formula, symmetry, case, method, result
cubic Zn3GaN, No. 221, -, PET-OMAD-S (machine-learned potential), polycrystalline P-wave velocity 4.131 km s⁻¹; aggregate shear-wave velocity VS 1.317 km s⁻¹; elastic Debye temperature θD 185.1 K
orthorhombic LiVSeO4, No. 62, -, r²SCAN, largest single-site spin moment (m_max) 1.910 μ_B
trigonal MnNbP2, No. 164, under 3 GPa, WC, DOS within ~0.2 eV of EF 0.556 states/eV per atom; mean Fermi velocity ⟨vF⟩ 3.164 10⁵ m/s; spin polarisation of the electronic states near the Fermi level -10.65 %; largest single-site spin moment (m_max) 1.981 μ_B
monoclinic PdCu4Al4Sn, No. 8, +0.5% (001) biaxial strain, PBEsol, strain energy Es 0.356 meV/atom; ⟨σ∥⟩ (tension positive) 0.985 GPa